Computed values

Q: What does r2SCAN meta-GGA give for the (001) face of Y2Ru2Si2C (C2/m, no. 12) (Si-terminated, with Ru beneath)?
A: The work function φ is 4.74 eV.

Task: estimate the r2SCAN+rVV10 with HSE06 band edges result for Cl_O in leiteite ZnAs2O4 (on the 4e position, fractional coordinates 0.01, 0.23, 0.81).
Answer: 0–0 transition energy for hole capture starting from charge state 0 3.15 eV, Franck–Condon shift for hole capture at charge 0 1.32 eV, avg. phonon energy (h⁺ capture at q = 0) 44 meV, crossing-point barrier for nonradiative multiphonon hole capture by the center in charge state 0 0.63 eV, emission maximum assuming radiative hole capture by a center of charge 0 1.82 eV and FWHM at 300 K of the luminescence from hole capture by a centre of charge 0 0.68 eV

Q: What does r2SCAN meta-GGA give for the (0001) face of C40 TaGe2 (TaGe2-terminated, with TaGe2 beneath)?
A: The surface energy γ is 1.85 J m⁻².

Q: What does HSE06 hybrid DFT give for Al_Si in chalcopyrite CdSiAs2 (I-42d, no. 122)?
A: The acceptor ionization energy (-/0) is 0.02 eV and the (-/0) thermodynamic transition level below the conduction band edge is 1.41 eV.

Q: What does r2SCAN meta-GGA give for the (110) face of Zn4B6O13 (I-43m, no. 217) (terminated by a half layer of B, with 2 O beneath)?
A: The surface energy γ is 1.41 J m⁻².

Task: estimate the HSE06 hybrid DFT result for F_S in spinel ZnIn2S4.
Answer: (0/+) thermodynamic transition level above the valence band edge 2.35 eV and donor ionization energy (0/+) 0.01 eV

Q: What does HSE06 hybrid DFT give for As on Si's site next to Se on Si's site in diamond cubic Si (Fd-3m)?
A: The E_b ((As_Si–Se_Si)[+] formed from As_Si[+] + Se_Si[0], > 0 is attractive) is 0.77 eV and the E_b ((As_Si–Se_Si)[0] formed from As_Si[+] + Se_Si[0] + e⁻, > 0 is attractive) is 0.92 eV.

Task: estimate the HSE06 hybrid DFT result for the (001) face of BaCuScTe3 (Cmcm, no. 63) (terminated by a half layer of BaCuTe, with Te beneath, from the bulk band edges).
Answer: IP 4.41 eV

Task: estimate the r2SCAN with HSE06 band edges result for O vacancy in CaSc2O4 (Fd-3m) (in the growth that favours it most) (remark: further charges may be stable).
Answer: defect formation energy E^f for a mid-gap Fermi level -1.01 eV

Q: What does HSE06 hybrid DFT give for the (10-11) face of Cr2(CN2)3 (R-3c, no. 167) (N-terminated, with CN beneath, from the bulk band edges)?
A: The IP is 7.35 eV.

Q: What does r2SCAN meta-GGA give for V_Ga[0] in Y3Rh3Ga8 (Immm, no. 71) (8l site at (0, 0.37, 0.33), under Ga-rich conditions)?
A: The formation energy E_f is 1.61 eV.

Task: estimate the r2SCAN meta-GGA result for the (001) face of tetragonal scheelite BiVO4 (terminated by 2 O, with BiV beneath).
Answer: E_CBM − E_SS (lowest unoccupied surface state) 0.13 eV and directionally averaged tensile surface stress 0.7 N/m